1. orthorhombic Mg₂Sc₂Zr₆C₃N₇ [Cmmm], isolated Cu solute atom: DFT (r2SCAN) heat of solution of Cu 3.21 eV, heat of solution of Cu at saturation 3.35 eV, change of volume by one atom of Cu 10.7 Å³, excess of the heat at saturation over that from the element 0.14 eV
2. monoclinic Ti₄V₂C₅ [C2/m], isolated Cu solute atom: DFT (r2SCAN) heat of solution of Cu 3.25 eV, heat of solution of Cu at saturation 3.25 eV, change of volume by one atom of Cu 9.2 Å³, excess of the heat at saturation over that from the element 0.00 eV
3. rhombohedral ordered Hf₀.₅Zr₀.₅C [R3̄m], isolated Cu solute atom: DFT (r2SCAN) heat of solution of Cu 2.40 eV, heat of solution of Cu at saturation 2.43 eV, change of volume by one atom of Cu 10.0 Å³, excess of the heat at saturation over that from the element 0.03 eV
4. rhombohedral ZrNbC₂ [R3̄m], isolated Cu solute atom: DFT (r2SCAN) heat of solution of Cu 2.72 eV, heat of solution of Cu at saturation 2.72 eV, change of volume by one atom of Cu 9.0 Å³, excess of the heat at saturation over that from the element 0.00 eV